First-principles data

At the r²SCAN+U level, Cs₃Hg₂NiF₉ (#164) shows an electron density of states mass of 0.44 m_e, an effective density of conduction states at 300 K of 7.4e+18 per cm³, a distance to the next conduction band of its spin of 1.33 eV, a hole mass of 0.99 m_e, a hole density of states mass of 2.1 m_e and an effective density of valence states at 300 K of 7.9e+19 per cm³.

According to r²SCAN+rVV10, Cs6Br2Cl3F (C2/m) has an electron density of states mass of 0.42 m_e, an effective density of conduction states at 300 K of 6.7e+18 per cm³, a distance to the next conduction band of 0.43 eV, a hole mass of 6.1 m_e, a hole density of states mass of 14 m_e and an effective density of valence states at 300 K of 1.3e+21 per cm³.

According to r2SCAN, GaTi₂V₂Se₈ (#44) has an electron density of states mass of 0.91 m_e, an effective density of conduction states at 300 K of 2.2e+19 per cm³, a distance to the next conduction band of its spin of 0.23 eV, a hole mass of 4.4 m_e, a hole density of states mass of 5.0 m_e and an effective density of valence states at 300 K of 2.8e+20 per cm³.

At the r2SCAN level, BiZnF5 (C2/c) shows an electron density of states mass of 1.1 m_e, an effective density of conduction states at 300 K of 2.9e+19 per cm³, a distance to the next conduction band of 0.60 eV, a hole mass of 1.6 m_e, a hole density of states mass of 2.8 m_e and an effective density of valence states at 300 K of 1.2e+20 per cm³.

At the r²SCAN+rVV10 level, C₁₅H₁₀BrFO (#2) shows an electron density of states mass of 5.9 m_e, an effective density of conduction states at 300 K of 3.6e+20 per cm³, a distance to the next conduction band of 0.49 eV, a hole mass of 12 m_e, a hole density of states mass of 7.7 m_e and an effective density of valence states at 300 K of 5.3e+20 per cm³.

According to r²SCAN+rVV10, Ba₂PbTe₃ (#71) has an electron density of states mass of 1.1 m_e, an effective density of conduction states at 300 K of 3e+19 per cm³, a distance to the next conduction band of 1.43 eV, a hole mass of 0.85 m_e, a hole density of states mass of 2.0 m_e and an effective density of valence states at 300 K of 7.1e+19 per cm³.

At the r2SCAN level, Eu₂Si₂O₇ (#14) shows an electron density of states mass of 20 m_e, an effective density of conduction states at 300 K of 2.2e+21 per cm³, a distance to the next conduction band of its spin of 0.00 eV, a distance to the conduction bottom of the other spin of 3.93 eV, a hole mass of 4.5 m_e and a hole density of states mass of 3.1 m_e.

At the r²SCAN+rVV10 level, CsTlCeCl₆ (#163) shows an electron density of states mass of 38 m_e, an effective density of conduction states at 300 K of 5.8e+21 per cm³, a distance to the next conduction band of 0.00 eV, a hole mass of 27 m_e, a hole density of states mass of 22 m_e and an effective density of valence states at 300 K of 2.7e+21 per cm³.

At the r²SCAN+U level, Ga₂CrSbO₈ (#65) shows an electron density of states mass of 4.7 m_e, an effective density of conduction states at 300 K of 2.6e+20 per cm³, a distance to the next conduction band of its spin of 0.48 eV, a hole mass of 1.9 m_e, a hole density of states mass of 1.8 m_e and an effective density of valence states at 300 K of 5.9e+19 per cm³.

At the r2SCAN level, Hf₂V₂O₈(SO₄) (#9) shows an electron density of states mass of 4.2 m_e, an effective density of conduction states at 300 K of 2.1e+20 per cm³, a distance to the next conduction band of 0.10 eV, a hole mass of 4.2 m_e, a hole density of states mass of 6.2 m_e and an effective density of valence states at 300 K of 3.9e+20 per cm³.

At the r²SCAN+rVV10 level, C₈H₁₀N₂OS (#2) shows an electron density of states mass of 4.5 m_e, an effective density of conduction states at 300 K of 2.4e+20 per cm³, a distance to the next conduction band of 0.04 eV, a hole mass of 4.2 m_e, a hole density of states mass of 6.0 m_e and an effective density of valence states at 300 K of 3.7e+20 per cm³.

At the r²SCAN+U level, eldfellite (NaFe(SO₄)₂) shows an electron density of states mass of 23 m_e, an effective density of conduction states at 300 K of 2.8e+21 per cm³, a distance to the next conduction band of its spin of 0.03 eV, a hole mass of 3.3 m_e, a hole density of states mass of 4.1 m_e and an effective density of valence states at 300 K of 2.1e+20 per cm³.

According to r²SCAN+U+rVV10, NaMg₂MnBr₈ (#10) has an electron density of states mass of 12 m_e, an effective density of conduction states at 300 K of 1.1e+21 per cm³, a distance to the next conduction band of its spin of 2.78 eV, a hole mass of 2.0 m_e, a hole density of states mass of 2.2 m_e and an effective density of valence states at 300 K of 8e+19 per cm³.

According to r²SCAN+rVV10, C₁₁H₈ClN₃O (#2) has an electron density of states mass of 7.3 m_e, an effective density of conduction states at 300 K of 4.9e+20 per cm³, a distance to the next conduction band of 0.03 eV, a hole mass of 5.8 m_e, a hole density of states mass of 5.3 m_e and an effective density of valence states at 300 K of 3.1e+20 per cm³.

At the r²SCAN+rVV10 level, Cs3OsN3 (P63/m) shows an electron density of states mass of 3.7 m_e, an effective density of conduction states at 300 K of 1.8e+20 per cm³, a distance to the next conduction band of 0.46 eV, a hole mass of 4.8 m_e, a hole density of states mass of 4.1 m_e and an effective density of valence states at 300 K of 2.1e+20 per cm³.

At the r2SCAN level, Cs₄CaZn₃F₁₂ (#166) shows an electron density of states mass of 0.50 m_e, an effective density of conduction states at 300 K of 8.8e+18 per cm³, a distance to the next conduction band of 1.43 eV and a distance to the next valence band of 0.00 eV.